Computed values

r²SCAN+rVV10 run on trigonal Sr₂Bi₂Te₅ [P3̄m1] finished: calculated density = 6.32 g/cm^3, energy relative to competing phases = 36 meV/atom, E_coh = 3.41 eV/atom
DFT (r2SCAN) run on B2 TiFe finished: calculated density = 6.79 g/cm^3, energy relative to competing phases = -49 meV/atom, E_coh = 4.90 eV/atom, electronic density of states at the Fermi level N(EF) = 0.19 per eV per atom [observed: density = 6.5 g/cm³ (CsCl type)]
DFT (r2SCAN) run on TaRuSb [F-43m] finished: calculated density = 11.51 g/cm^3, energy relative to competing phases = -134 meV/atom, E_coh = 6.06 eV/atom
DFT (r2SCAN) run on rhombohedral CaHf₃N₄ [R3̄m] finished: calculated density = 10.74 g/cm^3, energy relative to competing phases = 11 meV/atom, E_coh = 6.95 eV/atom, electronic density of states at the Fermi level N(EF) = 0.19 per eV per atom
r²SCAN+rVV10 run on Mg4Al6O13 [I-43m] finished: calculated density = 2.73 g/cm^3, energy relative to competing phases = 141 meV/atom, E_coh = 6.04 eV/atom
r²SCAN+U run on orthorhombic CeVO₄F [Pnma] finished: calculated density = 4.36 g/cm^3, energy relative to competing phases = -16 meV/atom
DFT (r2SCAN) run on tetragonal Pb₄InTe₅ [I4/mmm] finished: calculated density = 7.71 g/cm^3, energy relative to competing phases = 34 meV/atom, E_coh = 2.97 eV/atom, electronic density of states at the Fermi level N(EF) = 0.13 per eV per atom
DFT (r2SCAN) run on monoclinic CuNbTe₂ [P2₁/m] finished: calculated density = 7.53 g/cm^3, energy relative to competing phases = 24 meV/atom, E_coh = 4.12 eV/atom, electronic density of states at the Fermi level N(EF) = 0.34 per eV per atom
DFT (r2SCAN) run on zinc-blende cadmium telluride [F4̄3m] finished: calculated density = 5.64 g/cm^3, energy relative to competing phases = -336 meV/atom [observed: density = 5.8544 g/cm³ (cubic, single crystal, 298 K)]
DFT (r2SCAN) run on rhombohedral Sc₃InS₆ [R3] finished: calculated density = 3.42 g/cm^3, energy relative to competing phases = 45 meV/atom, E_coh = 5.02 eV/atom
DFT (r2SCAN) run on cubic Mg₆SiO₈ [Fm3̄m] finished: calculated density = 3.50 g/cm^3, energy relative to competing phases = 45 meV/atom, E_coh = 5.49 eV/atom
DFT (r2SCAN) run on trigonal TaNb₃In₂C₂ [P3m1] finished: calculated density = 9.40 g/cm^3, energy relative to competing phases = 14 meV/atom, E_coh = 6.42 eV/atom, electronic density of states at the Fermi level N(EF) = 0.41 per eV per atom
DFT (r2SCAN) run on AgCdAlTe3 [Cm] finished: calculated density = 5.41 g/cm^3, energy relative to competing phases = 19 meV/atom, E_coh = 2.85 eV/atom
r²SCAN+U+rVV10 run on hexagonal lithium peroxide [P6₃/mmc] finished: calculated density = 2.42 g/cm^3, energy relative to competing phases = -45 meV/atom [observed: density = 2.31 g/cm³]
r²SCAN+rVV10 run on cubic CoIn₄ [Im3̄m] finished: calculated density = 7.63 g/cm^3, energy relative to competing phases = 27 meV/atom, E_coh = 3.10 eV/atom, electronic density of states at the Fermi level N(EF) = 0.48 per eV per atom
r²SCAN+D4 run on FeOCl-type titanium nitride bromide finished: calculated density = 4.25 g/cm^3, energy relative to competing phases = -40 meV/atom